r²SCAN gives AcAgCr2O8 in P-3m1 a r2SCAN gap without the coupling of 1.94 eV.

r2SCAN+rVV10 gives C7H12O10SZn in Cc a shear modulus of 7.5 GPa, a Young's modulus of 20.8 GPa, a Poisson ratio of 0.38, a density of 2.02 g/cm³, a hydrostatic bulk modulus of 29.0 GPa and a universal anisotropy index of 0.99.

r²SCAN gives BiO6Pt2 in P-31m a field gradient Vzz (Bi) of -12.4 ×10²¹ V/m², a field gradient's asymmetry (Bi) of 0.00, a quadrupole coupling size (Bi) of 126 MHz, a highest NQR line (Bi) of 21.0 MHz, a field gradient Vzz (O) of -14.4 ×10²¹ V/m² and a field gradient's asymmetry (O) of 0.07.

r2SCAN+U predicts that MoNa4O8Sc3 in R-3m has a hole mass (in the ab plane) of 2.3 m_e and a hole mass (along c) of 5.0 m_e.

r²SCAN gives Ce5Si4 in P41212 a volume of 26.2 Å³/atom.

r²SCAN predicts that AsHfNb2 in Cmcm has a field gradient Vzz (Hf) of 11.9 ×10²¹ V/m², a field gradient's asymmetry (Hf) of 0.65, a quadrupole coupling size (Hf) of 972 MHz, a highest NQR line (Hf) of 199 MHz, a field gradient Vzz (Nb) of -5.55 ×10²¹ V/m² and a field gradient's asymmetry (Nb) of 0.47.

r2SCAN+rVV10 gives Br8Cd3Ge in R-3m a mean Bader charge (Cd) of 1.08 e, a mean Bader charge (Ge) of 1.00 e and a mean Bader charge (Br) of -0.53 e.

r²SCAN predicts that D019 Co3Ti has a Curie temperature of 833 K, a mean field temperature of 1080 K, a Curie Weiss temperature of 1080 K and a magnon bandwidth of 850 meV.

r²SCAN predicts that Mn2Rh in Pnma has an electrons per atom (filled shells, Mn 3d) of 5.5, a band centre from the Fermi level (filled shells, Mn 3d) of -3.14 eV, an electrons per atom (filled shells, Rh 4d) of 8.5 and a band centre from the Fermi level (filled shells, Rh 4d) of -2.58 eV.

r²SCAN predicts that NbFeB2 in Pnma has an electrons per atom (filled shells, Nb 4d) of 4.1, a band centre from the Fermi level (filled shells, Nb 4d) of -3.56 eV, an electrons per atom (filled shells, Fe 3d) of 6.7, a band centre from the Fermi level (filled shells, Fe 3d) of -2.91 eV, an electrons per atom (filled shells, B 2p) of 2.6 and a band centre from the Fermi level (filled shells, B 2p) of -4.83 eV.

HSE06 gives DyBi2O4I in P4/mmm (remark: 4f levels left out) a calculated band gap of 2.17 eV.

r2SCAN+rVV10 shifted to the HSE06 gap gives AuBr6CuK2 in I4/mmm a refractive index at 589 nm (across c) of 0.88 and a refractive index at 589 nm (along c) of 2.73.